Simulation summary

Formula	Space group	Case	Method	Remark	Result
gaseous CH3Cl	-	name: chloromethane	binary-encounter-Bethe (BEB) theory on G0W0 levels//ωB97X-D3(BJ)	this method missed its lab check	peak total electron-impact ionisation cross-section 6.65 Å²
Si–H hydrolysis of Si(OH)3-H (aqueous, H3PO4-assisted)	-	3 additional explicit water molecules, 1 M etchant, associative mechanism	ωB97M-V/C-PCM//B3LYP-D4	this method missed its lab check	effective activation Gibbs energy at 25 °C (maximum rise above the lowest preceding minimum, reactants included) 109.4 kJ/mol; per-bond log10 TST rate (rate in s⁻¹) for 1 M etchant at T = 25 °C -6.4
reaction HCl* → Cl* + H* on Ru/Si-terminated CsCl-type RuSi(110) precovered with 3.1 Cl per nm²	-	slab cell with a surface area of 0.97 nm²	harmonic transition-state theory on r2SCAN+rVV10//rev-vdW-DF2	the same calculation in rev-vdW-DF2 missed its lab check on clean surfaces' barriers; any barrier to entering the layer is left out	common logarithm of the reaction probability per surface collision from the gas phase at 300 °C, layer blocking not included -0.2
rhombohedral antimony telluride (Sb2Te3)	R-3m	tetradymite structure, tensile loading in the [10-10] direction, all other stress components relaxed to zero	optB88-vdW	past the first instability in r2SCAN+rVV10	true tensile stress at 22.5% strain 5.63 GPa; true tensile stress at 25% strain 5.63 GPa; true tensile stress at 26.2% strain 5.58 GPa; true tensile stress at 27.5% strain 5.37 GPa
alpha-Al2O3	R-3c	F on O's site next to N on O's site, charge -1, spin 1/2, about C1 symmetry, nucleus: Al with 5 O at 1.87 to 2.11 Å, with the most spin	HSE06 hybrid DFT	this charge is never the stable one; the isotropic part lacks core polarization	principal ²⁷Al hyperfine coupling of smallest magnitude 1586 MHz; intermediate-magnitude principal value of the ²⁷Al hyperfine tensor 1588 MHz; aluminum-27 A-tensor principal value with the largest magnitude 1690 MHz
BI* dissociation to B* and I* on the Mo(111) surface	-	-	harmonic transition-state theory on rev-vdW-DF2	this method missed its lab check on barriers; no saddle, as the path falls straight to the products; a reactant or product has no intact minimum	log10 of the reverse rate constant in s⁻¹ at 300 °C, per site at unit coverages -37.0
ferroelectric orthorhombic hafnium oxide	-	C-vacancy pair (CO–VO), charge +3, at a 3-fold site of O and a 4-fold site of O, C1 symmetry, local vibrational mode: the only one, mainly a stretch of O-C	RPBE at r2SCAN's lattice	its lab check passed, but had no case like this	ω_harm 1029 cm⁻¹
hexagonal lanthanum oxide	-	F-Ge pair (FO–GeLa), charge +1, spin 1/2, on the O site with 6 La at a mean 2.73 Å, about Cs symmetry, nucleus: La with 6 O at 2.33 to 2.69 Å and 1 F at 2.69 Å, 3.97 Å from the atom with the most spin, mean of 2 alike	DD-PBE0 on HSE06 geometries	this charge is never the stable one	spin density integrated over the atom's Voronoi cell 0.005 electrons
interstitial La impurity in hydrogenated silicon carbonitride dielectric (amorphous SiCN:H, [H] = 21 at.%)	-	q = +1, mean over supercells	DD-PBE0 on r2SCAN geometries	not checked against measurements; the glass is a bond-switching model; the guest binds to a flaw of the glass in some cells; a lower path may be missing; the glass settles at the lowest site, which raises the barrier	diffusion barrier for 10 Å of travel starting at the global-minimum site 4.32 eV
rutile GeO2 (P42/mnm) containing 7.5×10²⁰ cm⁻³ substitutional Mo on Ge sites (2.08% site fraction)	-	neutral dopants on a regular lattice, r2SCAN cell of the dopant-free crystal, SOC off	TASK on r2SCAN geometries	not checked against measurements; one dopant per cell can't show mixed charge states	host-band free-carrier count per dopant 0.00
Ge(100)-(2×1)-H with singly H-terminated dimer atoms	-	reaction Ge-H* + InMe3 → Ge-Me* + InHMe2 (ligand's swap with surface hydrogen), in-plane supercell area 1.28 nm²	r2SCAN+rVV10	-	zero-point vibrational contribution to the activation energy out of the adsorbed precursor state -0.01 eV; ZPE correction to the apparent activation barrier, measured from the separated reactants 0.03 eV; zero-point energy correction to the adsorption energy before reaction 0.03 eV; zero-point vibrational energy (ZPVE) correction to the reaction energy between separated reactants and separated products -0.01 eV
amorphous InGaZnO4 of low density (5.53 g/cm³)	-	O atom (neighbours Ga at 1.90 Å (which has 4 O), Ga at 1.97 Å (4 O), Zn at 2.09 Å (4 O), In at 2.36 Å (5 O)), defect-free, quenched sample 8, 1 eV broadening, energy scale calibrated to ZnO's measured peak	LAK with a full core hole on r2SCAN geometries	not checked against measurements; a learned potential made the glass	O K-edge XAS peak cross-section (1st of 3 peaks) 1.55 Mb; absolute height of the 2nd of 3 peaks in the oxygen K-edge absorption spectrum 0.83 Mb; O K-edge XANES intensity at the top of peak 3 of 3 (as a cross section) 0.50 Mb
hydrogen interstitial (H_i) in amorphous In-Ta oxide with In:Ta = 5:1	-	mean over sites, EF = E_CBM, vs. ½H2	r2SCAN meta-GGA	a learned potential made the glass; not checked against measurements; single trapped electrons weren't searched, and may be lower in hybrids	defect formation energy, q = +1 -0.75 eV; E_form at charge -1 (only hydride sites included at charge -1) 1.22 eV
cubic OsAl	Pm-3m	unsupported 1.91-nm-thick nanosheet with (110) faces, made, conduction along [001] at 300 K, 9 atomic planes thick	r2SCAN meta-GGA	not checked against measurements	Sharvin conductance per unit width with EF shifted by -0.2 eV 29.5 G₀/nm; Sharvin conductance per unit width with EF shifted by -0.1 eV 28.8 G₀/nm; Sharvin conductance per unit width with EF shifted by +0.1 eV 26.7 G₀/nm; Sharvin conductance per unit width with EF shifted by +0.2 eV 25.1 G₀/nm
Al_Si–H complex near the interface between SiO2 and the polar faces of 4H-SiC	-	interface 1 (SiO2 on the silicon face, (0001), of 4H-SiC), 5.9 Å into the 4H-SiC	r2SCAN meta-GGA	one site in one model; not checked against measurements	dissociation energy to interstitial H 7.0 Å inside the 4H-SiC, Fermi level at the top of the 4H-SiC valence band 0.74 eV; energy to release H into an interstitial site 7.0 Å into 4H-SiC, Fermi level mid-gap in 4H-SiC 1.03 eV; energy to release H into an interstitial site 7.0 Å into 4H-SiC, Fermi level at the 4H-SiC conduction-band minimum -1.39 eV
product complex of the gas-phase ligand exchange ZnCl2 + Al(N(CH3)2)3 → Zn(N(CH3)2)Cl + Al(N(CH3)2)2Cl	-	spin multiplicity 1	PBE0-D3(BJ)//ωB97X-D3(BJ)	not checked against measurements	enthalpy minus the summed enthalpies of the isolated reactants, all at 298 K -196.2 kJ/mol